According to PBEsol, a (11-20)-oriented alpha-Ti surface (film 7.3 angstroms in thickness) has an electron work function of 2.50 eV. As measured, Ti (P63/mmc) has a work function of 4.33 eV (approximate).
According to WC, a neutral Se-on-Hg antisite in CdHgSe2 (R3m) (28-atom cell) has a calculated largest gap near EF of 0.255 eV and a calculated energy gap between occupied and unoccupied states of 0.255 eV.